Calculated properties

Formula  Symmetry  Case  Theory  Remark  Result
RuPt<sub>4</sub>Pd  P4/mmm  -  optB88-vdW  doubtful: it includes the strain energy of another functional's geometry  ΔH<sub>f</sub> -0.01 eV per atom
Y<sub>6</sub>CoNiTe<sub>2</sub>  Pm  -  AM05  -  calculated energy gap 0.00 eV
ordered Ta<sub>0.5</sub>Nb<sub>0.5</sub>W<sub>3</sub> (100)  Imm2  film 7.9 angstroms in thickness  PET-MAD-S 1.6 (machine-learned potential)  -  specific surface energy 3.87 J/m^2
Pt<sub>2</sub>PdNi<sub>6</sub>  P4<sub>2</sub>/mnm  Zn<sub>Pd</sub> center, 1 out of 4  r²SCAN  -  density of states within about 0.4 eV of the Fermi energy 1.022 states/eV per atom; spin polarisation near the Fermi level -68.93 %; maximum site-projected spin moment 0.868 μB
Pd<sub>3</sub>Ga  P6<sub>3</sub>/mmc  -  r²SCAN-L  -  ΔH<sub>f</sub> -0.42 eV per atom
Zr<sub>4</sub>NiZn<sub>3</sub>  P4/mmm  Cu<sub>Zn</sub> center (site 2 of 2), 1 out of 12  MACE-MPA-0 (machine-learned potential)  -  substitution energy 0.35 eV
TiCoSi (010)  P2<sub>1</sub>/m  film 7.3 angstroms in thickness  GGA-PBEsol  -  ⟨d<sub>NN</sub>⟩ 2.303 Å; slab thickness between the outermost nuclei 5.981 Å; shortest interatomic distance d<sub>min</sub> 2.201 Å
CoB (110)  Pnma  film 3.9 angstroms in thickness  PBEsol+SOC  -  density of states within about 0.2 eV of the Fermi energy 0.795 states/eV per atom; maximum site-projected spin moment 0.645 μB; maximum absolute m<sub>orb</sub> over all atomic sites 0.056 μB
Zr<sub>2</sub>AgAl<sub>2</sub> (100)  P4/mbm  film 9.9 angstroms in thickness  GGA-PBEsol  -  workfunction 3.81 eV
Hf<sub>4</sub>C<sub>2</sub>AsS (11-20)  P-6m2  film 8.4 angstroms in thickness  r²SCAN  -  density of states within about 0.2 eV of the Fermi energy 0.431 states/eV per atom
WGe<sub>2</sub>  I4/mmm  Au<sub>W</sub> center, 1 out of 9  r²SCAN  -  lattice parameter a 3.348 Å; lattice constant c 8.244 Å; avg. dopant–NN distance (10 neighbors) 2.789 Å; relative change in mean atomic volume 2.231 %
In<sub>2</sub>Ga<sub>5</sub>P<sub>2</sub>As<sub>5</sub>  Imm2  neutral V<sub>As</sub> center (site 5 of 5), 28-atom supercell  r²SCAN  -  average outward movement of the atoms coordinating the defect site -0.148 Å; maximum atomic displacement in the host lattice 1.067 Å